When GaRuScZr [P4mm] is calculated with DFT (r2SCAN), the d<sub>NN</sub>(Sc–Ru) is 2.80 Å, the d<sub>NN</sub>(Zr–Ru) is 2.80 Å and the d<sub>NN</sub>(Sc–Ga) is 2.88 Å.
We ran DFT (r2SCAN) on AgAl<sub>4</sub>Zn<sub>5</sub> [C2/m] and found that its nearest-neighbour Zn–Zn distance is 2.69 Å, its d<sub>NN</sub>(Zn–Al) is 2.70 Å and its d<sub>NN</sub>(Ag–Al) is 2.76 Å.
When Ni<sub>2</sub>SbTe [P-3m1] is calculated with r2SCAN+rVV10, the nearest-neighbour Ni–Ni distance is 2.46 Å, the d<sub>NN</sub>(Ni–Sb) is 2.49 Å and the d<sub>NN</sub>(Ni–Te) is 2.54 Å.
We ran r2SCAN+U on Ce<sub>2</sub>FeO<sub>5</sub> [Pnma] and found that its d<sub>NN</sub>(Fe–O) is 1.87 Å and its d<sub>NN</sub>(Ce–O) is 2.32 Å.
We ran DFT (r2SCAN) on InPb<sub>3</sub>Zr<sub>5</sub> [P6<sub>3</sub>/mcm] and found that its d<sub>NN</sub>(Zr–In) is 2.90 Å, its nearest-neighbour Zr–Zr distance is 3.00 Å and its d<sub>NN</sub>(Zr–Pb) is 3.01 Å.
When AlAuY<sub>2</sub> [Amm2] is calculated with DFT (r2SCAN), the d<sub>NN</sub>(Au–Al) is 2.78 Å, the d<sub>NN</sub>(Y–Al) is 3.07 Å and the d<sub>NN</sub>(Y–Au) is 3.07 Å.
When Cs<sub>4</sub>NpO<sub>5</sub> [I4] is calculated with r2SCAN+U, the d<sub>NN</sub>(Np–O) is 2.00 Å and the d<sub>NN</sub>(Cs–O) is 2.95 Å.
We ran DFT (r2SCAN) on Y2CuGa [P21/m] and found that its d<sub>NN</sub>(Cu–Ga) is 2.66 Å and its d<sub>NN</sub>(Y–Cu) is 2.94 Å.